1. α-cristobalite SiO2(101) with 2.4 OSiMe3 and 2.4 OH per nm², etch step (*O)Si(CH3)3 + HCl(g) + H2O(g) → (*O)SiCl(CH3)2 + CH4(g) + H2O(g) (HCl replacing CH3, with H2O as the proton's relay), 1.63 nm² cell: transition-state theory on ωB97M-V//r²SCAN+rVV10 (remark: r2SCAN+rVV10 missed its lab check on barriers; a higher saddle may lie on the way) common logarithm of the elementary-step rate constant in s⁻¹ at 25 °C, referenced to the adsorbed state -27.3, common logarithm of the elementary-step rate constant in s⁻¹ at 250 °C, referenced to the adsorbed state -10.2, common logarithm of the elementary-step rate constant in s⁻¹ at 600 °C, referenced to the adsorbed state -1.0
2. isolated neutral As–Bi diatomic system, different orbitals for different spins, lowest state found: scalar-relativistic r²SCAN number of excess majority-spin electrons at a distance of 0.35 Å 0.00, number of excess majority-spin electrons at a distance of 0.4 Å 2, number of excess majority-spin electrons at a distance of 0.45 Å 4, number of excess majority-spin electrons at a distance of 0.6 Å 2, number of excess majority-spin electrons at a distance of 0.7 Å 0.00, number of excess majority-spin electrons at a distance of 0.8 Å 0.00
3. elemental silicon (Si), substitutional Os, charge 0, atom: Si with 1 Os at 2.32 Å and 3 Si at 2.37 Å, 2.3 Å from the defect: HSE06 ΔSCF on r²SCAN geometries (remark: such values missed their lab check; one k-point can split like atoms by about 0.3 eV; the frozen core may make Si's shifts 10 to 20% too large) Si 2p BE shift vs. pristine crystal -0.18 eV
4. amorphous Ga2O3, O atom (bonded to 3 Ga; 3.69 Å from the defect) (the higher in coupling of 2 such) at interstitial H (charge -1; as H on metal; nearest metals Ga at 1.5 Å, Ga at 2.9 Å, Ga at 2.9 Å, Ga at 3.0 Å and Ga at 3.3 Å): DFT-r2SCAN (remark: such values missed their lab check; a learned potential made the glass; usually not the lowest form at this charge) ¹⁷O quadrupole coupling constant (C_Q) 6.05 MHz, asymmetry η_Q of the quadrupole coupling tensor 0.21
5. monoclinic hafnium(IV) oxide in P2₁/c, No. 14, Fe interstitial defect, charge -1, spin 1/2, about C1 symmetry, nucleus: Hf with 7 O at 2.10 to 2.26 Å and 1 Fe at 2.70 Å, 2.7 Å from the atom with the most spin: DD-PBE0 on HSE06 geometries site spin magnetisation (Voronoi-cell integration) -0.083 electrons
6. freestanding (001)-oriented ZrO₂ thin film 2 cation layers thick, cut from the ferroelectric orthorhombic Pca2_1 phase, polar along c, each face carrying 2 H₂O per 27 Å² cell, with 1 H⁺ fewer on the positive face and 1 more on the negative face: one-shot HSE06 on r²SCAN+rVV10 orbitals and geometries (remark: this method missed its lab check; sensitive to the arrangement of H; the k-mesh can miss a band edge) bulk-based ionization potential (IP) of the positive polar face 6.97 eV, ionisation energy I from bulk E_v at the surface with negative bound charge 6.61 eV
7. In-Ga-O in the amorphous phase (In:Ga at. ratio 3:1), O atom (bonded to 1 In and 2 Ga; 3.20 Å from the defect) at an O vacancy (charge 0; the missing O was bonded to 3 In and 1 Ga; nearest metals In at 1.9 Å, In at 2.2 Å, In at 2.5 Å, Ga at 3.1 Å and Ga at 3.5 Å): HSE06 on r²SCAN geometries (remark: such values missed their lab check; a learned potential made the glass; it may ionize in a larger cell; includes a lasting rearrangement of the glass) ¹⁷O quadrupole coupling constant (C_Q) 5.94 MHz
8. substoichiometric polar Pca2_1 HfO₂ with uncompensated oxygen vacancies occupying 3.12% of the O sublattice, (001) film at 0% biaxial strain, Hf32O62 cell, uniform polarization reversal with the polar and spacer layers swapping roles: r²SCAN+rVV10 mean anion travel with respect to the cation sublattice 0.577 angstrom, path-averaged dynamical charge of the anion -2.01 e
9. gas-phase dissociative ionization e⁻ + Rh(MeCp)(C2H4)2 → Rh(MeCp)(C2H4) + C2H4⁺ + 2 e⁻: PBE0-D3(BJ)//ωB97X-D3(BJ) (remark: not checked against measurements) 0 K thermochemical threshold energy 11.91 eV
10. zeta′-Au₅Sn, r2SCAN-relaxed structure: DFT-r2SCAN resistivity–mean free path product for transport along a, constant-λ approximation 11.1 ×10⁻¹⁶ Ω m², (ρ₀λ)_c, constant mean free path 15.2 ×10⁻¹⁶ Ω m², constant-mean-free-path ρλ (harmonic mean over the three principal axes) 12.2 ×10⁻¹⁶ Ω m²
11. self-trapped-hole peroxide state (q = +2) in a-In-Ga-Zn-O with In:Ga:Zn = 3:1:1, averaged over sites at the valence band maximum, Fermi level at the CBM, relative to the defect-free film: DD-PBE0 (remark: a learned potential made the glass; not checked against measurements, and a related check on crystals missed) E_form, charge state +2 3.41 eV
12. gas-phase reaction As(OMe)3 + H2O → As(OH)(OMe)2 + MeOH: CCSD(T)//PBE0-D3(BJ) (remark: not checked against measurements; the barrier from the reactants' complex may be much higher) apparent enthalpy barrier of the single step at 298 K, relative to infinitely separated reactants 104.3 kJ/mol
13. zirconium trialuminide (Al₃Zr) in I4/mmm, No. 139, Ti dopant on an Al site, Al site (4e) in the ZrAl3-type structure: PBEsol + defect scattering theory (remark: not checked against measurements) orientationally averaged specific residual resistivity (dilute limit) 25.2 μΩ cm per at.%
14. platinum (Pt) in Fm-3m, No. 225, unsupported nanowire of diameter 0.58 nm with its axis along [111], made, periodic cell containing 12 atoms: RPBE on rescaled PBEsol geometries (remark: its moments gain little, and may vanish with more k-points) electronic density of states at the Fermi energy, N(E_F) 2.16 states/(eV atom)
15. amorphous In2O3, O atom (bonded to 4 In; 3.45 Å from the defect) at an O vacancy (charge 0; the missing O was bonded to 3 In; nearest metals In at 1.8 Å, In at 1.8 Å, In at 2.5 Å, In at 3.4 Å and In at 3.7 Å): LAK on r²SCAN geometries (remark: such values missed their lab check; a learned potential made the glass; the sign means little, as η is near 1) ¹⁷O quadrupole coupling constant (C_Q) -2.21 MHz
16. gas-phase reaction AlH2(NiPr2) → AlH2(NHiPr) + propene: PBE0-D3(BJ) (remark: not checked against measurements) molar enthalpy of reaction, Δ_rH_m, at 298 K 68.5 kJ/mol, reaction entropy at 298 K and 1 bar 190 J/(mol K)
17. Cu(111) (clean surface), C atom (bonded to H and 2 O) of intact adsorbed HCOOH, surface coverage 1.14 nm⁻²: PBEsol ΔSCF on r²SCAN+rVV10 geometries C 1s BE (vs. E_F, one-point calibration to experiment) 287.53 eV
18. gallium mononitride (GaN), Cu dopant on a Ga site, charge +1, spin 3/2, about C3v symmetry, nucleus: N with 1 Cu at 1.96 Å and 3 Ga at 1.97 Å, 1.96 Å from the atom with the most spin: r²SCAN on HSE06 geometries (remark: in a test radical the isotropic part was over 25% off the all-electron value) isotropic hyperfine parameter A_iso of ¹⁴N 12.1 MHz, ¹⁴N anisotropic hyperfine constant b (A∥ = a + 2b) 4.22 MHz
19. rock-salt Al₀.₆₇Sc₀.₃₃N doped with 4.17 at.% La (cation basis), relaxed lattice parameters and positions (zero stress), one Al₃₀Sc₁₆La₂N₄₈ SQS, no configurational averaging: r²SCAN+rVV10 crystal volume per cation-sublattice site 19.69 Å^3
20. bare α-Al2O3(0001), Zn atom (in C2H5Zn; bonded to C, and to 3 O of the surface) of reacted ZnEt2 (split into C2H5Zn (on O) and C2H5 (on Al)), coverage 0.73 per nm²: r²SCAN+rVV10 (remark: other products may be lower) r(Zn-C) 1.95 angstrom, shortest Zn–O bond length to the surface 1.97 angstrom, longest adsorbate–surface Zn–O bond 2.15 angstrom, z − z(top heavy atom of the adsorbate-free surface) 1.3 angstrom
21. gaseous AsOCl3⁻, doublet, anion of: trichlorooxoarsenic: ωB97X-D3(BJ) zero-point vibrational energy (ZPVE) 0.160 eV, min. harmonic vib. freq. 51 cm^-1, highest harmonic frequency 999 cm^-1
22. gas-phase dissociative ionization e⁻ + BiMe3 → BiMe2 + CH3⁺ + 2 e⁻: PBE0-D3(BJ)//ωB97X-D3(BJ) (remark: not checked against measurements) 0 K thermochemical threshold energy 12.14 eV
23. Ga-Zn-O in the amorphous phase (Ga:Zn at. ratio 2:1), O atom (bonded to 3 Ga; 2.90 Å from the defect) at an O vacancy holding one H (charge -1; as H on metal; the missing O was bonded to 3 Ga; nearest metals Ga at 1.9 Å, Ga at 1.9 Å, Ga at 2.3 Å, Zn at 3.2 Å and Ga at 3.3 Å): DFT-r2SCAN (remark: not checked against measurements; a learned potential made the glass; metals trap two of the electrons, and in HSE06 such forms are almost never as stable as charge +1; without the cell's charged background, about 0.2 eV higher per unit of positive charge; with the core hole its sign may differ) initial-state chemical shift of the O 1s binding energy from its mean in the defect-free film 0.01 eV, initial-state O 1s core-level shift (CLS) from the same atom's binding energy in the pristine structure -0.42 eV
24. amorphous Si3N4 with 4.3 NH2 and 4.3 NH per nm², reaction EtSH → SEt* + H* (by S-H scission, opening one of the surface's Si-N bonds; EtSH = ethanethiol), 1.16 nm² cell: ωB97M-V//r²SCAN+rVV10 (remark: r2SCAN+rVV10 missed its lab check on barriers; its edge-sharing tetrahedra may be unusually reactive; one patch of a glass that a learned potential made; the slab has a lower form) activation barrier from the adsorbed state 0.87 eV, apparent activation energy relative to the separated reactants 0.23 eV
25. the reactant complex of the gas-phase insertion SiH2Cl2 + SiH2 → SiH2ClSiH2Cl, singlet: ωB97X-D3(BJ) relative entropy at 298 K and 1 bar (vs. separated reactants) -157.8 J/(mol K), H-Si distance (shortest additional bond between the two reactants) 1.55 Å, H-Si Mayer bond order (shortest additional bond between the two reactants) 0.67, H-Si distance (longest additional bond between the two reactants) 1.94 Å, H-Si Mayer bond order (longest additional bond between the two reactants) 0.24, sum of Hirshfeld atomic charges Σq over the fragment from reactant 1 -0.07 e
26. ordered Ge₀.₂₅Si₀.₇₅ in P-4m2, No. 115, Ta interstitial defect, ordered alloy: r²SCAN with HSE06 band edges (remark: a lower state may be missing; such peaks were too low in GaN; this method missed its lab check on levels) E_em (radiative h⁺ capture, initial charge 0) 0.42 eV
27. decomposition of surface-bound SiBr₂CH₃ to surface-bound CH₃ and SiBr₂ on silicon-terminated tetragonal MoSi₂(112): optB88-vdW//rev-vdW-DF2 (remark: the same calculation in rev-vdW-DF2 missed its lab check) E_TS − E_IS, with the adsorbed reactant as initial state 1.78 eV
28. Ru(0001), with a quarter layer of O in hcp hollows (2×2), Si atom (in C6H14NSi; bonded to N, and to O and 2 Ru of the surface) of reacted SiH3(NiPr2) (split into C6H14NSi (on O and Ru) and 3 × H (on Ru)), coverage 0.99 per nm²: r²SCAN ΔSCF on r²SCAN+rVV10 geometries (remark: not checked against measurements; other products may be lower) ΔBE(Si 2p3/2) vs. Si bonded to 3 H and N in SiH₃(NiPr₂)(g) (adsorbate-free surface work function added) -1.22 eV, initial-state part of the Si 2p3/2 shift (relative to Si bonded to 3 H and N in gaseous SiH3(NiPr2), after adding the adsorbate-free surface's work function) 1.62 eV, final-state (screening) part of the Si 2p3/2 shift (relative to Si bonded to 3 H and N in gaseous SiH3(NiPr2), after adding the adsorbate-free surface's work function) -2.84 eV
29. gaseous PH(NMe2), name: (dimethylamido)hydridophosphorus: ωB97M-V//ωB97X-D3(BJ) (remark: not checked against measurements) vertical ionization potential 6.79 eV, adiabatic ionization energy 6.64 eV, vertical electron affinity 0.11 eV, adiabatic electron affinity 0.73 eV, anion vertical electron detachment energy (VEDE) 1.18 eV
30. wurtzite AlN in P63mc, As migration by the vacancy mechanism, path: the lowest for long-range travel within one plane, on N's site, paired with a vacancy of N, charge +1: DD-r²SCAN (remark: a rival form or path lies close; not checked against measurements) activation volume for migration (positive when the barrier increases with pressure) 5.0 Å^3, biaxial strain sensitivity of the activation energy for migration, (001) plane, tension positive -20 meV/%, lowest (signed) strain coefficient of the migration energy among orientations, under uniaxial tension along [100] -51 meV/%, upper limit over orientations of the slope of hopping barrier versus tensile strain, uniaxial loading along [100] 61 meV/%
31. cyclo-C(CHCH₃)CHCHCHCH_ads at the Rh(111) surface: optB88-vdW//rev-vdW-DF2 (remark: the same calculation in rev-vdW-DF2 missed its lab check) binding energy to the surface (negative if bound) -3.50 eV, formation energy with CH₄(g) and H₂(g) as reference states 4.72 eV
32. adsorbed O adatom on a free-standing single puckered layer of GeSe: r²SCAN+rVV10 + SOC (remark: the same atoms are lower as another defect; an unsure charge correction; such values missed their lab check) E(0/+2) - E_VBM -0.51 eV, E_CBM - E(0/+2) 2.08 eV, (+2/0) charge transition level relative to the vacuum level -5.48 eV, E(−2/0) - E_VBM 1.13 eV, E_CBM - E(−2/0) 0.43 eV, (0/-2) charge transition level relative to the vacuum level -3.83 eV